crystal; space group; system; theory; remark; result
reaction Al(Me-amd)Cl* → AlCl* + Me-amd* on Al/Cu-terminated η2-CuAl(001) (axes b < c < a); -; Me-amd: N,N'-dimethylacetamidinate; r²SCAN+rVV10//rev-vdW-DF2; this method puts whole depositions too far uphill; reaction energy (each species adsorbed separately) 0.63 eV
bare monoclinic-phase HfO2 (001) substrate; -; "surface Hf atom (bonded to 6 O, and to Cl of the adsorbate; 1.0 Å below the adsorbate-free surface's top heavy atom) beside reacted TaCl5 (split into Cl4Ta (on Hf and O) and Cl (on Hf)), surface coverage 0.95 nm⁻²"; r²SCAN ΔSCF on r²SCAN+rVV10 geometries; "its lab check passed, but had no case like this; the surface is metastable, as it has a lower form; its calibration, in a metal, may not carry over; other products may be lower; less sure for a transition metal in a compound"; core-level Hf 4f7/2 binding energy (from the vacuum level of the adsorbate-free surface, calibrated to one measured line) 22.45 eV
an O vacancy near the interface of HfO2 on Ge(001); -; 3.4 Å into the amorphous HfO2 from interface 1, the upper (001) face of Ge against HfO2, at a site bonded to 3 Hf; TASK; "one site in one model; includes a wider rearrangement of the stack; the defect moves or rebonds away from this site; a lower structure may be missing; the same calculation in HSE06 missed its lab check"; transition level above valence band of Ge (+2/0) 0.30 eV
luzonite Ga3AlAs4; -; Cu_{i}, ordered structure, atoms exchanged with the bulk elements; HSE06; "a lower state may be missing; the guest may have taken a host atom's site; not checked against measurements"; formation energy with Fermi level at valence band top (charge -1) 3.66 eV
SH/H-terminated Ge(100)-(2×1) (one of each per dimer, all SH on the same side of the dimer row); -; "band of the Mo-O stretch of O bonded to Mo (the lower in wavenumber of 2 such; one mode per cell) at the reacting site after the step S-H* + MoO2Cl2 → S-MoO2Cl* + HCl, 1.3 nm² surface cell"; rev-vdW-DF2; "not checked against measurements; the product may have lower forms"; infrared intensity (per cell, field normal to the surface) 14 km/mol
gas-phase abstraction Pt(CH3)2(cod) + Br → Pt(CH2)(CH3)(cod) + HBr; -; cod: 1,5-cyclooctadiene; transition-state theory with Eckart tunneling on PBE0-D3(BJ)//ωB97X-D3(BJ); not checked against measurements; "log10 of the rate constant in cm³ molecule⁻¹ s⁻¹ (100 °C, high-pressure limit) -12.6; log10 of the rate constant in cm³ molecule⁻¹ s⁻¹ (200 °C, high-pressure limit) -12.0; log10 of the rate constant in cm³ molecule⁻¹ s⁻¹ (300 °C, high-pressure limit) -11.9; log10 of the rate constant in cm³ molecule⁻¹ s⁻¹ (400 °C, high-pressure limit) -11.8"
ZB gallium arsenide; -; Cu_{Ga}-Si_{As} complex, lowest-energy configuration for each charge state; r²SCAN; the pair may not be bound; "lowest principal value of the elastic dipole (positive if it expands the crystal) (charge -2, Fermi level at the valence band top) -6.9 eV; middle principal value of the elastic dipole (positive if it expands the crystal) (charge -2, Fermi level at the valence band top) -0.3 eV; highest principal value of the elastic dipole (positive if it expands the crystal) (charge -2, Fermi level at the valence band top) -0.3 eV"
SiO2 film on (11-20)-oriented 4H-SiC; -; "O atom (bonded to 1 H at 0.97 Å and 2 Si at 1.79 to 1.80 Å; bonded to the added H; 0.5 Å into the amorphous SiO2 from the interface) at N on C's site with added H (charge +2; 0.5 Å into the 4H-SiC from the interface) in a stack"; r²SCAN ΔSCF on HSE06 geometries; "atoms' shifts narrowly missed their lab check; one small model of the interface"; core-level O 1s binding-energy shift (relative to the mean line inside the amorphous SiO2 without the defect) 3.58 eV
orthorhombic yttrium monosilicide; Cmcm, orthorhombic; randomly distributed Y_Si substitutional defects, concentration 12% on the silicon sublattice, 6.2 per 100 sites overall; PBEsol; -; "density 4.66 g/cm³; volume change from the perfect crystal with as many sites (uncertain by 0.5 points or more) 5.4 %"
(111) face of bare silver; -; ordered monolayer of C6H6O (R-OH → RO* + ½ H2, R = phenyl), Γ = 4.63 molecules nm⁻², 2/cell; optB88-vdW on rev-vdW-DF2 geometries; not checked against measurements; reaction energy per molecule (from the uncoated surface and the gas, negative if favourable) -0.41 eV
V_O–2F complex near the a-HfO2/monolayer MoS2 interface; -; 1.1 Å into the a-HfO2 from interface 1; r²SCAN+rVV10; "one site in one model; the defect moves or rebonds away from this site; a lower structure may be missing; not checked against measurements"; "binding energy (positive if bound) relative to 2 separate atoms of interstitial F 5.1 Å into the amorphous HfO2 (Fermi level at the VBM of monolayer MoS2) 2.87 eV; binding energy (positive if bound) relative to 2 separate atoms of interstitial F 5.1 Å into the amorphous HfO2 (Fermi level at mid-gap of monolayer MoS2) 2.87 eV; binding energy (positive if bound) relative to 2 separate atoms of interstitial F 5.1 Å into the amorphous HfO2 (Fermi level at the CBM of monolayer MoS2) 2.87 eV"
O2 adsorbed on Ir(211) precovered with 1.6 (EtCp) per nm²; -; 1.82 nm² cell; optB88-vdW//rev-vdW-DF2; "the same calculation in rev-vdW-DF2 missed its lab check on clean surfaces; an adsorbed state may be short-lived; only a state on top of the layer, and a chemisorbed one may have been missed; it may split as it lands"; adsorption energy (negative if bound) -0.27 eV
the gas-phase silylation CuI + SiHCl3 → Cu(SiCl3) + HI; -; -; PW6B95-D3(BJ)//ωB97X-D3(BJ); "not checked against measurements; the saddle lies below the separated products"; activation enthalpy at 298 K (from separated reactants, singlet path) 73.7 kJ/mol
NbN; P-6m2; interstitial F, most stable site, F next to 3 Nb and 6 N, F taken from F2 gas; r²SCAN+rVV10 on rescaled r²SCAN geometries; not checked against measurements; "solution energy (without zero-point energy) 0.34 eV; solution energy (with zero-point energy from r2SCAN) 0.42 eV"
an extra Rh atom in amorphous SiOₓ with x = 1.5; -; mean over cells' lowest sites; r²SCAN; "not checked against measurements; the glass is a bond-switching model; charge or spin leaves the guest in some cells; inside a band"; "transition level above valence band (+3/+2) -1.49 eV; transition level above valence band (+2/+1) -0.48 eV"
GaAlAs2 in the P-4m2 structure with 3.12% substitution of Ga by Zn (3.4×10²⁰ cm⁻³); -; ordered-alloy model without spin-orbit coupling, periodic arrangement of neutral dopant atoms, undoped bulk r2SCAN cell dimensions; TASK on r²SCAN geometries; the same calculation in HSE06 missed its lab check; computed change in the band gap on doping (between the host-like band edges) -0.018 eV
reaction SiH3CH3* → SiH2CH3* + H* on Si-terminated NiSi2(111) precovered with 1.7 PF3 per nm²; -; supercell area of 1.15 nm²; harmonic transition-state theory on r²SCAN+rVV10//rev-vdW-DF2; the same calculation in rev-vdW-DF2 missed its lab check on clean surfaces' barriers; "log10 of the forward rate constant in s⁻¹ (200 °C) 4.0; log10 of the forward rate constant in s⁻¹ (300 °C) 5.3; log10 of the forward rate constant in s⁻¹ (400 °C) 6.2; log10 of the reaction probability per collision from the gas (300 °C, if the layer doesn't block it) -6.8"
one F atom replacing one O atom in amorphous In-Zn oxide (In:Zn atomic ratio 1:5); -; O site, first-shell Zn at 1.95, 1.96, 1.96 and 2.01 Å in the undefected cell; HSE06 (relaxed in HSE06); "a learned potential made the glass; not checked against measurements; one site in one model"; Fermi level, counted upwards from the conduction band minimum, at which the ion takes two electrons and parts into a neutral O vacancy and a distant ion (charge +1) 0.58 eV
amorphous In-Ga-O with In:Ga = 1:1; -; "O atom (bonded to 1 In and 2 Ga; 3.35 Å from the defect) at an O vacancy (charge +2; the missing O was bonded to 3 Ga; nearest metals Ga at 2.0 Å, Ga at 2.2 Å, Ga at 2.3 Å, Ga at 3.2 Å and In at 3.5 Å)"; LAK on r²SCAN geometries; "such values missed their lab check; a learned potential made the glass"; quadrupole coupling C_Q of ¹⁷O 5.16 MHz
a single Co adatom on Pt(111) with a quarter monolayer of S; -; -; r²SCAN+rVV10; "this method missed its lab check on metal adatoms; the program warned about an electronic state; the added element's arrangement is assumed"; adsorption energy from the free atom (negative if bound) -3.496 eV
ZB indium phosphide; -; Ca_{In}-V_{In} complex, in the most stable geometry along its diffusion pathway; PBEsol; "the pair may not be bound; a rival form or path lies close; the same calculation in r2SCAN missed its lab check"; "relaxation volume (charge -4, Fermi level at the valence band top) -16.6 Å³; relaxation volume (charge -4, Fermi level at the conduction band bottom) -68.0 Å³"
4H-silicon carbide; P6_3mc, hexagonal; B_{Si}-Mg_{Si} complex, on two quasi-cubic Si lattice sites, total spin moment 2 μB in the +1 charge state and 3 μB in the 0 charge state; DD-r²SCAN; "the spin is unsure; a lower electronic state was found; such values missed their lab check"; "vertical emission energy if radiative (electron capture at charge +1) 2.43 eV; vertical photoionization energy (hole release from charge +1) 1.07 eV"
Si(111), with one Cl on each top Si atom; -; etch step (*Si)3SiCl + H2O(g) → (*Si)3Si(OH) + HCl(g) (H2O replacing Cl), 1.15 nm² cell; HSE06-D3(BJ)//r²SCAN+rVV10 with a CCSD(T) cluster correction; not checked against measurements; "adsorption energy before reaction (negative if bound) -0.10 eV; reaction energy (from the separated reactants to the separated products) 0.14 eV; reaction energy (from the separated reactants to the adsorbed products, before desorption) -0.11 eV; desorption energy of the gaseous product 0.24 eV"
HF-mediated Ti–O bond scission in the TiO2 model cluster Ti(OH)3-OTi(OH)3 in water; -; microsolvated by 6 extra waters, 1 mol/L etchant, metal binds the entering ligand first; PBE0-D3(BJ)/SMD//B3LYP-D4; "this method missed its lab check; the metal has fewer neighbors than in many solids, so may react far more easily than its film; the metal may hold too few waters; ωB97M-V's barriers on metals are below measured ones; forms with a further bridge, which can be much lower, were left out"; "Gibbs energy barrier at 25 °C (largest rise from the reactants or any minimum reached first) 45.7 kJ/mol; log10 of the Eyring rate per bond in s⁻¹ (25 °C, 1 mol/L of etchant) 4.8"
amorphous oxide with a metal composition of In:Ga:Zn = 3:2:1; -; Zn atom (bonded to 4 O at 1.89 to 1.95 Å), pristine structure from quench run 8; HSE06 on r²SCAN geometries; "such values missed their lab check; a learned potential made the glass"; quadrupole coupling C_Q of ⁶⁷Zn 16.9 MHz
post-reaction complex of the ligand exchange MoBr4 + AlI3 → MoBr3I + AlBrI2 in the gas phase; -; triplet state; PBE0-D3(BJ)//ωB97X-D3(BJ); not checked against measurements; enthalpy at 298 K relative to the separated reactants -86.9 kJ/mol
reaction of H3O⁺(aq) with the SiGe model cluster SiH(OH)2-GeH3 that hydrolyzes the Si–Ge bond; -; 3 additional explicit water molecules, 1 M etchant, associative pathway, not the lowest path found; PBE0-D3(BJ)/SMD//B3LYP-D4; "this method missed its lab check; a structure keeps a stray imaginary mode; probably too high, as the hydronium must stay beside the bond; ωB97M-V's barriers for Ge and SiGe are far above those from measured etch rates"; Gibbs energy barrier at 25 °C (largest rise from the reactants or any minimum reached first) 130.6 kJ/mol
ZnSnO3 with an amorphous structure; -; reaction Zn-O + H2 → Zn-H + H-O of one molecule with one Zn-O bond, at the bond giving the lowest saddle point located; r²SCAN on r²SCAN+rVV10 geometries; "barely checked against measurements; a learned potential made the glass; probably about 0.2 eV too low, to judge by coupled cluster on molecules; the search is unsure in glasses with a metal; reducing the cations instead may be far more favourable; the molecule may have easier ways to react"; activation barrier (from the molecule's lowest state beside the bond) 0.34 eV
Pca21-phase HfO2 with calcium on 3.12% of its cation sites, 1.56% of its O sites vacant to compensate and a further 3.12% vacant without compensation; -; fully relaxed, one Hf31CaO61 SQS, uniform shift-across (SA) switching path through Pbcm, O passing through the cation planes; HSE06 on r²SCAN+rVV10 geometries; -; computed band gap (at the transition state) 1.97 eV
amorphous oxide with a metal composition of In:Ga:Zn = 1:3:2; -; "In atom (with a share of the trapped electrons; neighbours O at 2.20, 2.23, 2.25 and 2.27 Å; nearest metal Ga at 2.69 Å; 4.38 Å from the defect) at interstitial H (charge -1; as a hydroxyl; nearest metals Ga at 2.4 Å, Ga at 2.7 Å, Ga at 2.7 Å, Zn at 2.7 Å and Zn at 2.7 Å)"; r²SCAN; "such values missed their lab check, which had only other elements; a learned potential made the glass; metals trap two of the electrons, and in HSE06 such forms are almost never as stable as charge +1; includes a lasting rearrangement of the glass"; "quadrupole coupling C_Q of ¹¹⁵In -211 MHz; field-gradient asymmetry η 0.75"
H_Al in NiAl(100) (Al termination, depth 5.7 Å); -; H relaxed to one side of the vacancy, including the energy of vacancy formation; r²SCAN+rVV10 on rescaled rev-vdW-DF2 geometries; "the same calculation in rev-vdW-DF2 missed its lab check on pure metals; the clean slab may be magnetic"; substitution energy (H taken from gaseous ½ H2, Al returned to solid Al) 2.84 eV
polar o-Hf0.25Zr0.75O2 with 6.25% of the cations replaced by Y and 1.56% of the O sites left vacant as compensation; -; at zero stress, single quasirandom Zr23Hf7Y2O63 supercell without domain walls, tensor axes: 1 long axis, 3 along P (P = 0 in fluorite); PBEsol; not checked against measurements; "elastic constant C11 353 GPa; elastic constant C22 366 GPa; elastic constant C33 361 GPa; elastic constant C23 124 GPa; elastic constant C13 114 GPa; elastic constant C12 145 GPa"